Computed values

Within RPBE on rescaled r2SCAN geometries, a neutral missing Au atom (v_Au) in purple plague (AuAl2) [Fm-3m, cubic] (referenced to elemental Au) (remark: not checked against measurements) is found to have a defect formation enthalpy ΔH_f of 2.6 eV.
Within HSE06 (partly with r2SCAN force constants) + T-matrix and Boltzmann transport, Fe on the Hf site (Fe_Hf) in monoclinic hafnium oxide (q = -1, S = 5/2, n_def = 1×10²⁰ cm⁻³, without phonon–carrier scattering, orientational average) (remark: the same calculation in r2SCAN missed its lab check on dopants that give free carriers; the defect's scattering is probably a little low; leaves out scattering by the defect's spin or reorientation; the host's anharmonic force constants fit less well than usual) is found to have a lattice thermal conductivity κ_L at 200 K of 17.3 W/(m·K), a lattice thermal conductivity κ_L at 400 K of 8.66 W/(m·K) and a lattice thermal conductivity κ_L at 600 K of 5.98 W/(m·K).
Within HSE06 + a hydrogenic model with r2SCAN's band mass, B on the Sb site (B_Sb) in indium antimonide (InSb) (remark: an unsure finite-size correction; spin-orbit coupling matters here, and is left out; this method missed its lab check) is found to have a charge-state transition level (0/-) referenced to the VBM of 0.02 eV, a charge-state transition level (0/-) under the CBM of 0.35 eV, a charge-state transition level (-/2-) referenced to the VBM of 0.07 eV and a charge-state transition level (-/2-) under the CBM of 0.30 eV.
Within r2SCAN on HSE06 geometries, interstitial N in monoclinic ZrO2 [P21/c] (charge +2, spin 1/2, about C1 symmetry, nucleus: N with 2 O at 1.35 to 1.36 Å and 3 Zr at 2.41 to 2.93 Å, part of the defect and with the most spin) is found to have a ¹⁴N nuclear quadrupole coupling constant of 5.13 MHz and a spin-up minus spin-down electron count in the atom's Voronoi cell of 0.653 electrons.
a shorted metal-ferroelectric-metal structure of Pca2_1 Hf0.5Zr0.5O2(111) with Ru(0001) as top and bottom electrodes (6 cation planes thick, ordered alloy, hcp Ru strained to fit the film, abrupt single-domain model, polarization counted from cubic fluorite, with 1/2 O removed for each outermost cation at its top interface, polarized away from the top interface) was studied in PBEsol on r2SCAN+rVV10 geometries (remark: not checked against measurements), where its internal electric field along the film normal (positive along the polarization) equals 2.5 MV/cm.
Within ωB97M-V/C-PCM//B3LYP-D4, the reaction of H2O2 with Si(OH)F2–OSiH3 (model compound for SiO2) in water that cleaves the Si–O linkage but not the reagent's O–O bond (3 extra explicit H2O, [etchant] = 1 M, associative alternative to the lowest pathway found) (remark: this method missed its lab check) is found to have an activation free energy at 25 °C (largest rise from the reactants or any earlier minimum) of 69.8 kJ/mol.
Within r2SCAN with HSE06 band edges, Nb on the Si site (Nb_Si) in α-silicon nitride (at the 6c position, 4 × N at ⟨d⟩ = 1.74 Å) (remark: this method missed its lab check on levels) is found to have a zero-phonon line (ZPL) for hole capture at q = 0 of 3.09 eV, a structural relaxation energy after a defect of charge 0 captures a hole of 0.71 eV, a mean phonon energy E_ph for capture of a hole by the 0 charge state of 108 meV, a Huang–Rhys factor (lower bound) for hole capture in the 0 charge state of 6.5, a classical barrier ΔE_b for non-radiative hole capture in the 0 charge state of 2.00 eV and an emission FWHM at 300 K for hole capture in charge state 0 of 0.66 eV.
Within HSE06 on r2SCAN geometries, a Ga atom (bonded to 4 O at 1.86 to 1.88 Å) in low-density amorphous InGaZnO4 (5.53 g/cm³) (non-defective cell, melt-quench realization 2) (remark: such values missed their lab check; a learned potential made the glass) is found to have a C_Q(⁷¹Ga) of -16.3 MHz.
Within r2SCAN-D4//ωB97X-D3(BJ), the gas-phase dissociative electron attachment e⁻ + ZnMe(SMe) → Zn(SMe)⁻ + CH3 (remark: not checked against measurements) is found to have a thermochemical threshold at 0 K of 1.33 eV.
gaseous GaCl(OH) (name: chloro(hydroxo)gallium) was studied in ωB97M-V//ωB97X-D3(BJ), where its E(cation//cation) − E(cation//neutral) equals -1.13 eV and its ΔE_relax (anion, neutral geometry → anion geometry) equals -0.70 eV.
The initial uptake of GaCl3 after the inhibitor (dimethylamino)trimethylsilane (100 Pa; a layer with a one-molecule gap in each cell wherever it stays) on bare Mo(110) versus amorphous Al2O3 with 7.2 OH per nm² (precursor at 10 Pa) was studied in transition-state theory on optB88-vdW//r2SCAN+rVV10 (no better than guessing on published processes) (remark: r2SCAN+rVV10 missed its lab check on sticking probabilities; first steps on ideal surfaces, not a film's selectivity; one patch of a glass that a learned potential made; the slab has a lower form; this approach missed its lab check on selectivity; uptake on Mo(110) may be too high), where its decadic logarithm of the uptake rate ratio r(Mo(110))/r(Al2O3) at 150 °C equals 0.0.
A Zr atom (bonded to 8 O at 2.07 to 2.50 Å; 4.0 Å from the defect's centre; 3.1 Å into the monoclinic ZrO2(010) from the electrode's outer plane) at C on O's site (0.8 Å outside the electrode's outer plane) in a stack of TiN(001)/m-ZrO2(010)/TiN(001) stack with 5.5 extra O atoms per nm² was studied in PBEsol ΔSCF on r2SCAN geometries (remark: atoms' shifts narrowly missed their lab check; one small model of the interface; includes a wider rearrangement of the stack; atoms move off their sites; without the defect, a final state screened by an electron from the metal, up to 1 eV under the poorly screened one; a final state screened by an electron from the metal, up to 1 eV under the poorly screened one), where its Zr 3d core-level shift relative to the same atom in the defect-free structure equals 0.15 eV, its initial-state Zr 3d binding energy shift relative to the same atom in the defect-free structure equals 0.20 eV and its final-state (screening) contribution to the Zr 3d binding energy shift relative to the same atom in the defect-free structure equals -0.05 eV.
CH3CHNHCH3 adsorbed on the Co/Si-terminated CoSi2(110) surface was studied in rev-vdW-DF2, where its Bader charge on the adsorbate (net) equals -0.67 e, its work function change upon adsorption at one adsorbate per 1.21 nm² equals -0.89 eV and its largest harmonic frequency of the adsorbed species equals 3175 cm^-1.
The reaction O-H* + MoCl5 → O-MoCl4* + HCl at a full inhibitor layer of phenol (bound by phenol + OH* → C6H5O* + H2O; 3.6 per nm²), less one molecule per cell, on OH-terminated amorphous Al2O3 (7.2 OH nm⁻²) (A = 1.11 nm², P = 10 Pa) was studied in transition-state theory on rev-vdW-DF2//r2SCAN+rVV10 (remark: not checked against measurements; one patch of a glass that a learned potential made; the slab has a lower form; with estimated vibrations), where its log10(k/s⁻¹) from the adsorbed state at 400 °C equals 6.3.
Cl on O's site next to Li on Ga's site in beta-Ga2O3 [C2/m] (in its lowest form at each charge) was studied in r2SCAN (remark: the supercell may bias an open shell's anisotropy; not checked against measurements), where its biaxial strain coefficient of the formation energy, (001) plane, tensile strain positive, charge state q = 0 equals -162 meV/% and its slope of defect formation energy vs. axial tensile strain, uniaxial stress in the [100] direction, q = 0 equals -46 meV/%.
wurtzite BeO with Mg on 41.7% of the cation sites (stress-free, one quasi-random Be28Mg20O48 cell, single domain) was studied in r2SCAN (remark: not checked against measurements), where its e33 equals 2.03 C m⁻², its e31 equals -0.16 C m⁻², its e15 equals -0.05 C m⁻² and its clamped-film piezoelectric coefficient e31,f equals -1.16 C m⁻².
Within r2SCAN+rVV10, SiMe3Cl adsorbed on α-cristobalite SiO2(101) with 4.9 F per nm² (0.61 intact molecules per nm²) is found to have a Bader charge on the adsorbate (net, positive for electron loss) of 0.03 e and an E_vac(after adsorption) − E_vac(before adsorption) of -0.46 eV.
One He atom in porous organosilicate glass (SiCOH) with two methyl groups to three Si (modelled as Si27C18O45H54) (at one cell's bottleneck, centred 3.19 Å from the nearest atom of the undisturbed glass, closest contact He to H 3.22 Å) was studied in PBE0-D3(BJ) on r2SCAN+rVV10 geometries (remark: not checked against measurements; the glass is a bond-switching model), where its permeation energy barrier ΔE_perm (top of the easiest pathway through the glass, with the free gas as zero) equals -0.01 eV and its diffusion barrier (highest point on the lowest-barrier path through the glass, relative to the lowest-energy site) equals 0.02 eV.
Within HSE06 on r2SCAN+rVV10 geometries, Ga,Ta co-doped antipolar orthorhombic Pbca Hf0.5Zr0.5O2 with 6.25% Ga and 6.25% Ta on the cation sites (zero pressure, one Hf14Zr14Ga2Ta2O64 SQS) (remark: not checked against measurements) is found to have a theoretical bandgap energy (counting any defect levels) of 5.3 eV.
An O atom (bonded to 3 In; 3.10 Å from the defect) at an O vacancy (charge +2; the missing O was bonded to 2 In, 1 Ga and 1 Zn; nearest metals In at 2.1 Å, In at 2.3 Å, Ga at 2.4 Å, Zn at 2.9 Å and Ga at 3.3 Å) in amorphous In-Ga-Zn-O (In:Ga:Zn = 3:1:2) was studied in LAK on r2SCAN geometries (remark: such values missed their lab check; a learned potential made the glass; includes a lasting rearrangement of the glass; the sign means little, as η is near 1), where its NQCC C_Q for ¹⁷O equals -3.69 MHz.
Within r2SCAN+rVV10//rev-vdW-DF2, the surface reaction Al(CH3CH(CH2)CH3)F2(ads) → AlF2(ads) + CH3CH(CH2)CH3(ads) on RhAl(110), Al/Rh-terminated (remark: the same calculation in rev-vdW-DF2 missed its lab check) is found to have an intrinsic activation energy of the surface step, from the adsorbed reactant of 0.33 eV and a transition-state energy relative to the gas-phase reactant of -1.95 eV.
the surface reaction CH3CH2OH* + I* ⟶ CH3CH2O* + HI* on the Mo(110) slab was studied in rev-vdW-DF2 (remark: not checked against measurements), where its Δ_rE for separately adsorbed species equals 0.84 eV.
Within optB88-vdW//rev-vdW-DF2, the reaction HiPr-amd* → iPr-amd* + H* on Co(0001) (HiPr-amd: N,N'-diisopropylacetamidine, iPr-amd: N,N'-diisopropylacetamidinate) (remark: the same calculation in rev-vdW-DF2 missed its lab check) is found to have an intrinsic activation energy of the surface step, from the adsorbed reactant of 0.79 eV and a transition-state energy relative to the gas-phase reactant of -0.77 eV.
the gas-phase reaction Ti(NMe2)3(Me-amd) → Ti(NMe2)3 + Me-amd (Me-amd: N,N'-dimethylacetamidinato) was studied in a collision-limit estimate on ωB97M-V//PBE0-D3(BJ) (remark: not checked against measurements; unsure, as CCSD(T) disagrees), where its upper bound on log10(k∞/s⁻¹) at 200 °C equals -19.9, its upper bound on log10(k∞/s⁻¹) at 300 °C equals -12.9 and its upper bound on log10(k∞/s⁻¹) at 400 °C equals -8.0.